Computed values

## α-LiGaO2 [No. 166]
HSE06 results
net magnetic moment μ: 0.00 μB/atom

## Ag2TaNbO6 [P21/c]
HSE06 results
calculated direct band gap: 3.24 eV
calculated band gap with SOC: 3.16 eV

## MnP-type IrSi
time-dependent LDA results
TDDFT principal electron energy-loss peak position: 24.0 eV

## RbCaICl2 [No. 63]
r2SCAN+rVV10 results
net magnetic moment μ: 0.00 μB/atom

## Ruddlesden-Popper Ba2SnO4 [I4/mmm]
r2SCAN+rVV10 results
ρ: 6.68 g cm⁻³
energy relative to competing phases: -28 meV atom⁻¹
cohesive energy of the solid: 5.46 eV/atom
experiment: Ba2SnO4 (I4/mmm): density = 6.4 g/cm³ (nanostructure, experimental, nanocrystalline powder, hydrostatic in toluene)

## 2H-PbI2
DD-r2SCANH with spin-orbit coupling results
calculated band gap: 2.44 eV
experiment: band gap = 2.3 eV (hexagonal, 300 K, direct)

## ZrIrSb [F-43m]
r2SCAN results
remark: without LO-TO splitting
highest-frequency Γ mode without LO–TO splitting: 202 cm^-1

## RbNaO [P4/nmm]
HSE06 results
calculated direct band gap: 3.94 eV